bare (-111) surface of monoclinic HfO2, Hf atom (bonded to 4 N, and to 2 O of the surface) of intact adsorbed Hf(NMe2)4, 0.76 nm⁻² coverage by HSE06 ΔSCF on r2SCAN+rVV10 geometries (remark: its lab check passed, but had no case like this; less sure for a transition metal in a compound) => Hf 4f7/2 core-level shift with respect to the substrate line -0.98 eV